Computed values

r2SCAN run on Au4Ba (space group I4/mmm, tetragonal) finished: closest Au–Au contact distance = 2.64 angstrom, Ba–Au nearest-neighbor distance = 3.54 angstrom
r2SCAN+rVV10 run on Sr2(CN2)I2 (space group C2/m) finished: 2p orbital population per C atom (occupied states) = 1.9, carbon 2p band centre (filled states only, valence band top at zero) = -4.47 eV, 2p orbital population per N atom (occupied states) = 4.1, nitrogen 2p band centre (filled states only, valence band top at zero) = -2.72 eV, 5p orbital population per I atom (occupied states) = 5.7, iodine 5p band centre (filled states only, valence band top at zero) = -1.12 eV